DFT results

Formula; Symmetry; Theory; Surface energy per unit area [J/m^2]
BeCdSn2As4(100) surface; I-4, tetragonal; r²SCAN+rVV10; 0.9